First-principles data

Formula; Space group; Case; Functional; Remark; A_iso(¹⁷⁷Hf) [MHz]; ¹⁷⁷Hf anisotropic hyperfine parameter b (A∥ = a + 2b) [MHz]
monoclinic HfO2; P21/c; La on Hf's site next to interstitial Li, charge +2, spin 1, about C1 symmetry, nucleus: Hf with 7 O at 2.01 to 2.38 Å and 1 Li at 2.78 Å, 3.96 Å from the atom with the most spin; PBEsol on HSE06 geometries; the isotropic part lacks core polarization; -8.76; 0.60